PET-OMat-S (machine-learned potential) gives monoclinic Nb2W2Mo3 [C2/m, monoclinic] a lowest Γ-point phonon frequency excluding acoustic modes (imaginary reported as negative) of 107.7 cm⁻¹.